Computed values

pyridine adsorbed on AlN(10-10), with one OH on each top Al and one H on each top N, coverage 1.08 per nm², intact | r2SCAN+rVV10 in VASP (remark: not checked against measurements; the surface is metastable, as it has a lower form) | Ead (negative values indicate attraction to the surface) -0.62 eV
CO* on m-ZrO₂(001) fluorinated with 7.5 bridging F per nm², molecular adsorbate, areal density 0.93 nm⁻² | r2SCAN+rVV10 (remark: not checked against measurements) | Ead (negative values indicate attraction to the surface) -0.57 eV
CF2 adsorbed on bare Cu(110), coverage 0.93 per nm², intact | vdW-DF2 (remark: the same calculation in r2SCAN+rVV10 missed its lab check) | Ead (negative values indicate attraction to the surface) -1.38 eV
atomic I adsorbed on Co/Si-terminated CoSi(100) precovered with 8.5 Cl per nm², 1.17 nm² cell | r2SCAN+rVV10//rev-vdW-DF2 (remark: the same calculation in rev-vdW-DF2 missed its lab check on clean surfaces; the surface itself rearranges; the layer rearranges into a higher form than its reference, and a lower one may exist; the slab's lower magnetic state isn't used) | adsorption energy, with more negative values meaning stronger binding -1.26 eV | adsorption energy relative to that on the clean surface (positive = destabilized) 1.53 eV
atomic F adsorbed on Ru/Si-terminated CsCl-type RuSi(110) precovered with 15.4 F per nm², 0.97 nm² cell | r2SCAN+rVV10//rev-vdW-DF2 (remark: the same calculation in rev-vdW-DF2 missed its lab check on clean surfaces; the surface itself rearranges; the layer rearranges into a lower form than its reference; an adsorbed state may be short-lived; the layer has a lower arrangement that the search missed; the search may have missed a lower arrangement of the layer; may include a further rebuilding of the surface; the layer is metastable) | adsorption energy, with more negative values meaning stronger binding -4.03 eV
SiMe2(NMe2)2 adsorbed on bare TiN(111), ending in Ti, coverage 1.08 per nm², intact | rev-vdW-DF2 (remark: the same calculation in r2SCAN+rVV10 missed its lab check; at best metastable, as a reacted form is lower in r2SCAN+rVV10) | Ead (negative values indicate attraction to the surface) -1.39 eV
AlH3(N(CH3)3) adsorbed on Al-terminated γ-TiAl(110) precovered with 3.7 N(CH3)2 per nm², slab cell with a surface area of 1.37 nm² | rev-vdW-DF2 (remark: this method missed its lab check on clean surfaces; the layer rearranges into a higher form than its reference, and a lower one may exist; an adsorbed state may be short-lived) | adsorption energy, with more negative values meaning stronger binding -1.30 eV | adsorption energy relative to that on the clean surface (positive = destabilized) 0.60 eV
acetic acid adsorbed on bare β-Si3N4(10-10), molecular adsorbate, areal density 0.76 nm⁻² | ωB97M-V//r2SCAN+rVV10 (remark: not checked against measurements; at best metastable, as a reacted form is lower in r2SCAN+rVV10; a bond of the surface opens) | Ead (negative values indicate attraction to the surface) -2.89 eV